First-principles data

* SRO [No. 150]: DFT-r2SCAN net spin moment 0.00 μB per atom [experiment: SrRuO3 (orthorhombic): saturation moment per atom = 0.28 μB (low temperature)]
* CsY3Al4Te2 [P-6m2]: DFT-r2SCAN net spin moment 0.00 μB per atom
* HfTa3PbB4 [Cmcm]: DFT-r2SCAN net spin moment 0.00 μB per atom
* Mg2Sn3Se8 [P2/c]: r²SCAN+rVV10 net spin moment 0.00 μB per atom
* Na2LaAcO2N2H2 [C2/m]: DFT-r2SCAN net spin moment 0.00 μB per atom
* Ba2Ca2Cu2Ga2O6SeS [No. 51]: HSE06+D3 net spin moment 0.00 μB per atom
* K2NaCu32Ag6 [No. 164]: DFT-r2SCAN net spin moment 0.00 μB per atom
* rock-salt PbTe [Fm-3m]: DFT-r2SCAN net spin moment 0.00 μB per atom
* TiW7Se8S8 [No. 156]: r²SCAN+D4 net spin moment 0.00 μB per atom
* ReOs3Ir3H6 [No. 176]: DFT-r2SCAN net spin moment 0.00 μB per atom
* Nb3Te2I6 [No. 156]: r²SCAN+D4 (remark: the magnetic order is undecided) net spin moment 0.09 μB per atom
* Cs2Cu2TiSiO6 [P2/c]: r²SCAN+rVV10 net spin moment 0.00 μB per atom